Computed values

crystal & symmetry & case & method & density-of-states mass of the holes in HSE06 without spin-orbit coupling [mₑ] \\
\hline
orthorhombic ZnAl$_2$As$_2$Te & Cmc2$_1$ & carriers: holes & HSE06 without spin-orbit coupling, at 300 K & 0.75 \\
MgBe3Te4 & Pmn21 & carriers: holes & HSE06 without spin-orbit coupling, at 300 K & 0.76 \\